Simulation summary

r2SCAN+rVV10 gives the reaction O-Sn(iPr)(NMe2)2* + H2O → O-Sn(iPr)(NMe2)(OH)* + HNMe2 (co-reactant's ligand exchange; following O-H* + Sn(iPr)(NMe2)3 → O-Sn(iPr)(NMe2)2* + HNMe2; the grafted Sn is bonded to one O of the surface) on α-cristobalite SiO2(101) with a single-silanol density of 4.9 nm⁻² (cell area 1.63 nm²) a ΔE_ZPE for the forward barrier from the adsorbed state of -0.06 eV, a ΔZPE (separated reactants → transition state) of 0.06 eV, a zero-point correction to the adsorption energy of the unreacted molecule of 0.12 eV and a zero-point contribution to the reaction energy, with reactants and products each at infinite separation of 0.09 eV.
harmonic transition-state theory on rev-vdW-DF2 predicts that SiH2Cl2* → SiHCl2* + H* on Br-precovered, Si-terminated TaSi2(10-12) (7.9 Br/nm²) (supercell area of 1.53 nm²) (remark: this method missed its lab check on clean surfaces' barriers; the surface itself rearranges; an adsorbed state may be short-lived; it may split as it lands; the layer has a lower arrangement that the search missed; the layer rearranges into a higher form than its reference, and a lower one may exist; may include a further rebuilding of the surface; the barrier may be far too high, as the top wasn't joined to the reactant; no saddle, as the path falls straight to the products) has a log10 of the forward rate constant in s⁻¹ at 200 °C of -5.4, a log10 of the forward rate constant in s⁻¹ at 300 °C of -2.7 and a log10 of the forward rate constant in s⁻¹ at 400 °C of -0.7.
HSE06 on r2SCAN+rVV10 geometries predicts that Hf0.5Zr0.5O2 in the polar orthorhombic (Pca2₁) phase with anion-site N (3.12%) and compensating vacancies on 1.56% of the O sites ((111) layer under equibiaxial strain of +2%, one Hf16Zr16O61N2 special quasi-random cell, domain-wall-free polarization reversal through the tetragonal phase) has a computed electronic band gap (at the transition state) of 4.8 eV.
PBEsol ΔSCF on r2SCAN geometries predicts that Be on Si's site next to Ge on Si's site in 4H-SiC (space group P63mc) (4H polytype, charge -2, on the Si site with 4 C at 1.89 to 1.90 Å, atom: Be with 4 C at 1.87 to 1.92 Å, part of the defect) (remark: such values missed their lab check, which had only other elements) has a Be 1s binding energy minus that of beryllium substituting for silicon in charge state -2 of -0.07 eV.
r2SCAN molecular dynamics predicts that the recoil ejection of Br from the surface of reconstructed clean monoclinic HfO2(001) after O → 2 Br replacement at a density of 0.9 per nm² (PKA: outermost Br with 1 Br–Hf bond to the surface, E_PKA = 6.005 eV, direction: outward normal, cell: 1.06 nm², temperature: 0 K, one trajectory) (remark: the fragment may still share charge with the slab where its flight was stopped) has a height of the Br atom above its initial position at 14.9 fs of 0.55 Å, a height of the Br atom above its initial position at 30.66 fs of 1.09 Å, a height of the Br atom above its initial position at 45.26 fs of 1.53 Å, a height of the Br atom above its initial position at 63.26 fs of 2.01 Å, a height of the Br atom above its initial position at 84.26 fs of 2.50 Å and a height of the Br atom above its initial position at 111.26 fs of 3.05 Å.
HISS predicts that near-interface N_O in an a-HfO2/a-InGaZn4O7 stack (at a depth of 6.5 Å in amorphous InGaZn4O7 from interface 2, with 1 Ga, 1 In and 2 Zn nearest neighbors) (remark: one site in one model; the glass itself may hold the carrier; includes a wider rearrangement of the stack; not converged with the cell's size; an unsure charge correction; the same calculation in HSE06 missed its lab check) has a thermodynamic transition level ε(+5/-1) relative to the valence band maximum of amorphous InGaZn4O7 of 2.44 eV.
r2SCAN+rVV10 gives MoO2Cl2/hydroxylated m-ZrO2(001), bridging OH density 7.5 nm⁻² (coverage 0.93 × 10¹⁴ cm⁻², molecular state) (remark: not checked against measurements; partly dissociated, with a bond stretched by over 18%; distant slab atoms move, so it may depend on the cell's size) an Ead (negative values indicate attraction to the surface) of -2.08 eV.
r2SCAN-D4//ωB97X-D3(BJ) gives the gas-phase oxidative addition IrCp + CH4 → IrH(CH3)Cp (remark: the same calculation in ωB97M-V missed its lab check on activation energies; DFT didn't confirm the whole path; strong spin-orbit coupling is left out) an enthalpy of the transition state at 298 K relative to the separated reactants for step 2 of 2 on the triplet pathway of -82.9 kJ/mol.
harmonic transition-state theory on rev-vdW-DF2 predicts that the dissociation of adsorbed HCHO into adsorbed CH2 and O on Cl-precovered Mo(110) (8.9 Cl atoms per nm²) (supercell area of 1.12 nm²) (remark: this method missed its lab check on clean surfaces' barriers; the layer rearranges into a higher form than its reference, and a lower one may exist; any barrier to entering the layer is left out) has a log10 of the reactive sticking coefficient at 300 °C, neglecting site blocking by the layer of -3.5.
r2SCAN predicts that Cd replacing Zn at a mixed edge–screw threading dislocation with an a+c Burgers vector in hexagonal ZnO (space group P63mc) (b = 1/3⟨11-23⟩, line direction [0001], slip plane (1-100), lowest-energy core found, one defect every 10.4 Å along the line) (remark: this method missed its lab check in Si; may not be converged with the cell's size) has a segregation energy to the dislocation with EF at VBM + 0.11 eV, sign chosen so that positive means attraction of 0.57 eV and a segregation energy to the dislocation with EF at VBM + 1.19 eV, sign chosen so that positive means attraction of 0.57 eV.
r2SCAN on r2SCAN+rVV10 geometries predicts that a Cl atom (in Cl4Ta; bonded to Ta) of reacted TaCl5 (split into Cl4Ta (on Al and N) and Cl (on Al)) on clean AlN(10-10) surface (1.08 nm⁻² coverage) (remark: other products may be lower) has a Cl Bader charge (ground state) of -0.55 e, a Bader charge of Cl with the core hole (hole charge included) of 0.10 e and a Bader electron gain ΔN of the adsorbate in response to core ionization (overestimates the transferred charge) of 0.37.
optB88-vdW on rev-vdW-DF2 geometries predicts that an ordered monolayer of the thiol C11H22S (R-SH → RS* + ½ H2, R = undec-10-enyl) on bare Au(111) surface (1-molecule cell, 4.58 molecules/nm²) (remark: not checked against measurements; noisy by about 0.05 eV; without the herringbone reconstruction) has a WF of the uncoated surface of 5.46 eV.
r2SCAN+rVV10 predicts that Nb_6 cluster on β-Si3N4(10-10) with 4.5 NH2 and 4.5 NH groups per nm² (lowest total energy among the structures sampled, no cluster-surface reaction) (remark: this method missed its lab check; rests on an intact structure that is metastable against reacting with the surface) has an energy gain per atom on clustering of isolated adatoms (positive if clustering is favorable) of 2.61 eV, a detachment energy of one atom to an isolated adatom of 3.60 eV, a formation energy per atom relative to the bulk metal of 2.41 eV, a cohesive energy per atom of the adsorbed cluster, including its bonding to the surface, vs. free atoms (positive = bound) of 4.35 eV, a fragmentation energy into adsorbed clusters of 4 and 2 atoms of 4.87 eV and a fragmentation energy into adsorbed clusters of 3 and 3 atoms of 4.63 eV.
r2SCAN predicts that an O atom (bonded to 1 In and 2 Ga; to 2 In and 2 Ga without the defect; 2.29 Å from the defect) at an O vacancy holding two H (charge 0; as two H on metals; the missing O was bonded to 2 In and 2 Ga; nearest metals Ga at 1.6 Å, Ga at 1.9 Å, In at 2.9 Å, In at 3.4 Å and In at 3.5 Å) in amorphous In-Ga-Zn oxide (In:Ga:Zn = 3:2:1) (remark: not checked against measurements; a learned potential made the glass; includes a lasting rearrangement of the glass; with the core hole its sign may differ) has an O 1s binding energy shift in the initial-state approximation, relative to the O mean in the pristine film of 0.59 eV and an initial-state contribution to the O 1s binding energy shift, referenced to the same atom with no defect present of 0.23 eV.
PBEsol gives chlorine diffusion along the Σ5 (310)[001] symmetric tilt grain boundary in fcc silver (remark: the same calculation in r2SCAN missed its lab check) an energy of substitutional Cl above the most favourable Cl configuration there of 0.00 eV, an energy of the Cl_Ag–v_Ag pair above the most favourable Cl configuration there of 0.23 eV and an energy of the Cl interstitial/interstitialcy relative to the lowest-energy Cl configuration there of 0.23 eV.
HSE06 ΔSCF on r2SCAN geometries predicts that an O atom (neighbours Ga at 1.80 Å (which has 4 O), Ga at 1.82 Å (3 O); 2.64 Å from the defect) at an O vacancy (charge 0; the missing O was bonded to 1 In and 2 Ga; nearest metals Ga at 1.3 Å, Ga at 1.8 Å, In at 2.4 Å, Ga at 3.3 Å and Ga at 3.6 Å) in amorphous In-Ga oxide (In:Ga = 1:5) (remark: not checked against measurements; a learned potential made the glass) has an O 1s core-level binding energy shift relative to the O average in the defect-free film of -1.27 eV.
B3LYP-D4/C-PCM predicts that the intermediate in the aqueous oxidation of the Si-Si bond of SiF-Si at a corner of a ten-atom cage cut from silicon and capped with H, as on a (111) face (a cluster model of silicon) by H2O2 with NH3 (3 further explicit waters, etchant at 1 mol/L, its parts already together, multistep oxidation; at this point: adduct) has a silicon–silicon separation along the bond to the leaving group of 2.482 Å, a new Si–O bond length of 1.850 Å and an angle of the new bond relative to the bond to the leaving group of 170 degrees.
HSE06+D3(BJ)//r2SCAN+rVV10 gives Fe4 cluster on freestanding monolayer MoS2 with one in 16 top S atoms missing (lowest total energy among the structures sampled, no cluster-surface reaction) (remark: the same calculation in r2SCAN+rVV10 missed its lab check; each separated part has a vacancy of its own; rests on an intact structure that is metastable against reacting with the surface) an energy gain per atom on clustering of isolated adatoms (positive if clustering is favorable) of -0.95 eV and a fragmentation energy into adsorbed clusters of 2 and 2 atoms of -0.04 eV.
r2SCAN+rVV10//rev-vdW-DF2 gives acac dissociation from adsorbed Ir(acac)(CO)2 into Ir(CO)2* + acac* on Al-precovered Ir(211) (4.4 Al/nm²) (1.82 nm² cell, acac: acetylacetonate) (remark: the same calculation in rev-vdW-DF2 missed its lab check on clean surfaces' barriers; an adsorbed state may be short-lived; no saddle, as the path falls straight to the products) a ΔE_max of the proposed path vs. adsorbed reactant of 0.09 eV.
ωB97X-D3(BJ) gives the gas-phase protolysis Ni(CH2CHCH2)Cp + H2O2 → Ni(OOH)Cp + CH3CHCH2 a length of the new nickel–oxygen bond in the first reaction product of 1.82 Å, a Mayer bond order between the newly bonded Ni and O atoms in the first product of 1.04, a Hirshfeld charge of Ni in the first product of 0.29 e, a distance between the newly bonded H and C atoms in the second product of 1.10 Å and a H-C Mayer BO (bond formed, product 2) of 0.96.
optB88-vdW//rev-vdW-DF2 gives the reaction MoH2Cp2* → MoH2(cyclo[CCHCHCHCH])(Cp)* + H* on Si-terminated tetragonal MoSi2(112) precovered with 4.8 I per nm² (supercell area of 1.65 nm²) (remark: the same calculation in rev-vdW-DF2 missed its lab check on clean surfaces' barriers; the surface itself rearranges; the layer rearranges into a higher form than its reference, and a lower one may exist) an Ea from the adsorbed reactant of 0.98 eV and a transition-state destabilization relative to the clean surface, both energies referenced to the gas (positive = less stable) of 0.20 eV.
rev-vdW-DF2 gives atomic H on CH2CHCH2-precovered Ru(0001) (2.9 CH2CHCH2/nm²) (supercell area of 1.02 nm²) a net adsorbate charge (Bader partitioning of the electron density) of -0.27 e, a change in work function due to adsorption of 0.00 eV and a highest adsorbate normal-mode frequency (harmonic approximation) of 1177 cm^-1.
RPBE//rev-vdW-DF2 gives the reaction Rh(EtCp)(cod)* → Rh(EtCp)* + cod* on Rh(211) precovered with 7.9 O per nm² (1.78 nm² cell, cod: 1,5-cyclooctadiene) (remark: the layer rearranges into a higher form than its reference, and a lower one may exist; DFT didn't follow the whole path; the reactant is unbound in this method, so this means little) an Ea from the adsorbed reactant of 2.19 eV.
RPBE gives CuBe (space group Pm-3m) (in shear on (110) along [001], other stresses relaxed) (remark: past the first instability in r2SCAN) a τ_true at shear strain γ = 14% of 13.0 GPa, a τ_true at shear strain γ = 17.5% of 14.7 GPa, a τ_true at shear strain γ = 21% of 15.5 GPa, a τ_true at shear strain γ = 24.5% of 15.5 GPa and a τ_true at shear strain γ = 28% of 15.0 GPa.